The mean line of the regular Si atoms inside the amorphous SiO2 in a stack of SiO2 on Si(001) under 1.5% biaxial tension was studied in r²SCAN ΔSCF on HSE06 geometries (remark: one small model of the interface; the frozen core made Si's shifts 12% too large in test molecules; includes this model's interface dipole), where its Si 2p XPS peak shift towards higher binding energy from the average position inside the elemental silicon equals 4.31 eV.